Computed values

crystal, space group, case, theory, remark, result
monoclinic HfO₂, P2₁/c, "Ti-vacancy pair (TiHf–VO), O site, CN = 3 (Hf), d_avg = 2.08 Å, M = 0 μB (q = +2), 1 μB (q = +1)", HSE06, such values missed their lab check, "relaxation energy (charge +2, from the geometry of charge +1) 1.04 eV; Huang Rhys factor (charge +2, from the geometry of charge +1) 20; effective phonon energy (charge +2, along the +2/+1 configuration coordinate) 47 meV; relaxation energy (charge +1, from the geometry of charge +2) 1.04 eV; Huang Rhys factor (charge +1, from the geometry of charge +2) 20; effective phonon energy (charge +1, along the +2/+1 configuration coordinate) 45 meV"
alpha-Al₂O₃, R3̄c, "Ga-vacancy pair (GaAl–VO), spin-polarized, total moment 0 μB at charge state +2 and 1 μB at charge state +1, not the lowest-energy structure but a metastable one at charge state +1", HISS, one charge is never the lowest (negative U); such values missed their lab check, "relaxation energy (charge +2, from the geometry of charge +1) 1.61 eV; Huang Rhys factor (charge +2, from the geometry of charge +1) 27; effective phonon energy (charge +2, along the +2/+1 configuration coordinate) 52 meV; relaxation energy (charge +1, from the geometry of charge +2) 1.60 eV; Huang Rhys factor (charge +1, from the geometry of charge +2) 27; effective phonon energy (charge +1, along the +2/+1 configuration coordinate) 52 meV"
Si, -, "Zn-Co pair (Zn_Si–Coᵢ), total magnetic moment 1 μB for q = 0 and 2 μB for q = -1", r2SCAN, the spin is unsure; such values missed their lab check, "relaxation energy (charge 0, from the geometry of charge -1) 0.04 eV; Huang Rhys factor (charge 0, from the geometry of charge -1) 2.3; effective phonon energy (charge 0, along the 0/-1 configuration coordinate) 17 meV; relaxation energy (charge -1, from the geometry of charge 0) 0.06 eV; Huang Rhys factor (charge -1, from the geometry of charge 0) 3.1; effective phonon energy (charge -1, along the 0/-1 configuration coordinate) 21 meV"
bixbyite In2O3, Ia-3, "C on O's site, net spin 0 μB at charge +6 and 1 μB at charge +5", DD-r2SCAN, it has rearranged away from the named sites; one charge is never the lowest (negative U); an unsure charge correction; such values missed their lab check, "relaxation energy (charge +6, from the geometry of charge +5) 0.84 eV; Huang Rhys factor (charge +6, from the geometry of charge +5) 32; effective phonon energy (charge +6, along the +6/+5 configuration coordinate) 22 meV; effective phonon energy (charge +5, along the +6/+5 configuration coordinate) 18 meV"
ordered Hf₀.₅Zr₀.₅O₂, Pc, "Ga-vacancy pair (GaHf–VO), O position, neighbour shell 2 Hf + 1 Zr averaging 2.11 Å, spin moment 1 μB at q = 0, 0 μB at q = -1", r2SCAN, one charge is never the lowest (negative U); such values missed their lab check, "relaxation energy (charge 0, from the geometry of charge -1) 1.60 eV; relaxation energy (charge -1, from the geometry of charge 0) 1.48 eV"
cubic Y2O3, Ia-3, "Hf on Y's site, on the Y site with 6 O neighbours at a mean 2.28 Å, net spin 1 μB at charge 0 and 0 μB at charge -1, in a metastable form at charge 0", HISS, a lower electronic state was found; such values missed their lab check, "relaxation energy (charge 0, from the geometry of charge -1) 1.33 eV; Huang Rhys factor (charge 0, from the geometry of charge -1) 45; effective phonon energy (charge 0, along the 0/-1 configuration coordinate) 25 meV; relaxation energy (charge -1, from the geometry of charge 0) 1.01 eV; Huang Rhys factor (charge -1, from the geometry of charge 0) 41; effective phonon energy (charge -1, along the 0/-1 configuration coordinate) 20 meV"
4H-SiC, P63mc, "Al on Si's site next to Si on C's site, on the quasi-cubic site of C and the quasi-cubic site of Si, net spin 1 μB at charge 0 and 0 μB at charge -1", HISS, the pair isn't bound at some charges; such values missed their lab check, "relaxation energy (charge 0, from the geometry of charge -1) 0.46 eV; Huang Rhys factor (charge 0, from the geometry of charge -1) 7.8; effective phonon energy (charge 0, along the 0/-1 configuration coordinate) 52 meV; relaxation energy (charge -1, from the geometry of charge 0) 0.50 eV; Huang Rhys factor (charge -1, from the geometry of charge 0) 7.6; effective phonon energy (charge -1, along the 0/-1 configuration coordinate) 59 meV"
low quartz (SiO₂), -, "C-vacancy pair (CO–VO), total magnetic moment 2 μB for q = 0 and 1 μB for q = -1", r2SCAN, the spin is unsure; a lower electronic state was found; such values missed their lab check, "relaxation energy (charge 0, from the geometry of charge -1) 1.13 eV; Huang Rhys factor (charge 0, from the geometry of charge -1) 18; effective phonon energy (charge 0, along the 0/-1 configuration coordinate) 52 meV; relaxation energy (charge -1, from the geometry of charge 0) 1.16 eV; Huang Rhys factor (charge -1, from the geometry of charge 0) 18; effective phonon energy (charge -1, along the 0/-1 configuration coordinate) 56 meV"
monoclinic Ga₂O₃, -, "F-vacancy pair (FO–VGa), Ga site with 4 O neighbours at a mean 1.84 Å and O site with 3 Ga neighbours at a mean 1.91 Å, magnetic moment 3 μ_B at q = +1 and 2 μ_B at q = 0, metastable configuration at q = 0", DD-r2SCAN, the spin is unsure; such values missed their lab check, "relaxation energy (charge +1, from the geometry of charge 0) 1.37 eV; Huang Rhys factor (charge +1, from the geometry of charge 0) 33; effective phonon energy (charge +1, along the +1/0 configuration coordinate) 37 meV; relaxation energy (charge 0, from the geometry of charge +1) 1.46 eV; Huang Rhys factor (charge 0, from the geometry of charge +1) 32; effective phonon energy (charge 0, along the +1/0 configuration coordinate) 41 meV"
wurtzite GaN, P63mc, "F on N's site next to Sc on Ga's site, net spin 0 μB at charge +2 and 1 μB at charge +1", r2SCAN, one charge is never the lowest (negative U); from an extrapolated curve; such values missed their lab check, "relaxation energy (charge +1, from the geometry of charge +2) 1.17 eV"
anatase (TiO₂), -, "vanadium substitutional on Ti, total magnetic moment 1 μB for q = +2 and 0 μB for q = +1", DD-r2SCAN, the same atoms are lower as another defect; from an extrapolated curve; such values missed their lab check, "relaxation energy (charge +2, from the geometry of charge +1) 1.22 eV; Huang Rhys factor (charge +2, from the geometry of charge +1) 28"
beta-Si₃N₄, P6₃/m, "Tc substitutional on Si (TcSi), spin-polarized, total moment 1 μB at charge state -2 and 0 μB at charge state -3, not the lowest-energy structure but a metastable one at charge state -3", DD-r2SCAN, one charge is never the lowest (negative U); a lower electronic state was found; such values missed their lab check, "relaxation energy (charge -2, from the geometry of charge -3) 1.01 eV; Huang Rhys factor (charge -2, from the geometry of charge -3) 37; effective phonon energy (charge -2, along the -2/-3 configuration coordinate) 23 meV; relaxation energy (charge -3, from the geometry of charge -2) 1.03 eV; Huang Rhys factor (charge -3, from the geometry of charge -2) 30; effective phonon energy (charge -3, along the -2/-3 configuration coordinate) 29 meV"
Si2N2O, Cmc21, "P on Si's site, net spin 0 μB at charge -1 and 1 μB at charge -2", DD-r2SCAN, it has rearranged away from the named sites; one charge is never the lowest (negative U); from an extrapolated curve; such values missed their lab check, "relaxation energy (charge -2, from the geometry of charge -1) 2.32 eV"
AlN, -, "Ti substitutional on Al (TiAl), total magnetic moment 1 μB for q = 0 and 2 μB for q = -1", r2SCAN, such values missed their lab check, "relaxation energy (charge 0, from the geometry of charge -1) 0.75 eV; Huang Rhys factor (charge 0, from the geometry of charge -1) 11; effective phonon energy (charge 0, along the 0/-1 configuration coordinate) 59 meV; relaxation energy (charge -1, from the geometry of charge 0) 0.69 eV; Huang Rhys factor (charge -1, from the geometry of charge 0) 11; effective phonon energy (charge -1, along the 0/-1 configuration coordinate) 54 meV"